Computed values

* added chlorine atom in amorphous Ta50C25N25, single supercell, lowest-energy position, d(Ta) = 2.49, 2.53, 3.08 Å: DFT-r2SCAN (remark: a most stable site has a host atom moved to another place, and a lower one may have been missed; a learned potential made the glass) Cl Bader charge -0.73 e, estimated chlorine partial volume v_Cl 7.0 Å3, displacement of the most displaced host atom (N) 4.79 angstrom
* Si0.5Ge0.5(100)-(2×1):Cl with one Cl per dimer atom, Cl atom (bonded to Si of the surface; Cl-surface Si 2.11 Å) of reacted Cl2 (split into 2 × Cl (on Si)), at a coverage of 0.82/nm²: r2SCAN on r2SCAN+rVV10 geometries (remark: one random arrangement of the alloy; other products may be lower) ground-state q_Bader(Cl) -0.75 e, net Bader charge of the core-ionized chlorine atom, core-hole charge included -0.10 e, number of electrons gained by the adsorbate on core-hole formation from Bader analysis, which overestimates the charge transfer 0.33
* pristine monoclinic HfO2(-111), Cl atom (in Cl3Ge; bonded to Ge, and to Hf of the surface; one of 2 alike) of reacted GeCl4 (split into Cl3Ge (on Hf and O) and Cl (on Hf)), at a coverage of 0.76/nm²: r2SCAN on r2SCAN+rVV10 geometries (remark: other products may be lower) ground-state q_Bader(Cl) -0.54 e, net Bader charge of the core-ionized chlorine atom, core-hole charge included 0.10 e, number of electrons gained by the adsorbate on core-hole formation from Bader analysis, which overestimates the charge transfer 0.19, spread of the Cl 2p3/2 initial-state shifts across like atoms (highest minus lowest) 0.23 eV
* bare bixbyite In2O3(111), Cl atom (in ClH2Si; bonded to Si) of reacted SiH2Cl2 (split into ClH2Si (on O) and Cl (on In)), coverage 0.56 per nm²: r2SCAN on r2SCAN+rVV10 geometries (remark: other products may be lower) ground-state q_Bader(Cl) -0.76 e, net Bader charge of the core-ionized chlorine atom, core-hole charge included -0.01 e, number of electrons gained by the adsorbate on core-hole formation from Bader analysis, which overestimates the charge transfer 0.16
* Ir(111)-(2×2)-O (θ = 1/4, fcc sites), Cl atom (in Cl3OW; bonded to W, and to Ir of the surface; one of 3 alike) of reacted WOCl4 (split into Cl3OW (on Ir and O) and Cl (on Ir)), at a coverage of 0.98/nm²: r2SCAN on r2SCAN+rVV10 geometries (remark: other products may be lower) ground-state q_Bader(Cl) -0.44 e, net Bader charge of the core-ionized chlorine atom, core-hole charge included 0.02 e, number of electrons gained by the adsorbate on core-hole formation from Bader analysis, which overestimates the charge transfer 0.68, spread of the Cl 2p3/2 initial-state shifts across like atoms (highest minus lowest) 0.12 eV
* pristine CoSi2(111) terminated by a complete Si–Co–Si triple layer, Cl atom (bonded to W; Cl-W 2.30 Å) of intact adsorbed WCl5, at a coverage of 0.91/nm²: r2SCAN on r2SCAN+rVV10 geometries (remark: may be in another magnetic state; at best metastable, as a reacted form is lower) ground-state q_Bader(Cl) -0.49 e, net Bader charge of the core-ionized chlorine atom, core-hole charge included 0.01 e, number of electrons gained by the adsorbate on core-hole formation from Bader analysis, which overestimates the charge transfer 0.72
* clean β-Si3N4(10-10) slab, Cl atom (bonded to Si of the surface; one of 2 alike) of reacted AlCl3 (split into AlCl (on N) and 2 × Cl (on Si)), at a coverage of 0.76/nm²: r2SCAN on r2SCAN+rVV10 geometries (remark: other products may be lower) ground-state q_Bader(Cl) -0.75 e, net Bader charge of the core-ionized chlorine atom, core-hole charge included 0.03 e, number of electrons gained by the adsorbate on core-hole formation from Bader analysis, which overestimates the charge transfer 0.20
* MoP [P-6m2], Cl interstitial, lowest-energy site, Cl coordinated by 3 Mo and 6 P: DFT-r2SCAN Bader charge on Cl -0.68 e, chlorine atomic volume V from Bader partitioning 12.1 Å3
* pristine aluminum (111) substrate, Cl atom (bonded to Al of the surface; one of 2 alike) of intact adsorbed Si2Cl6, at a coverage of 0.91/nm²: r2SCAN on r2SCAN+rVV10 geometries (remark: partly dissociated, with a bond stretched by over 18%; at best metastable, as a reacted form is lower) ground-state q_Bader(Cl) -0.78 e, net Bader charge of the core-ionized chlorine atom, core-hole charge included -0.12 e, number of electrons gained by the adsorbate on core-hole formation from Bader analysis, which overestimates the charge transfer 0.44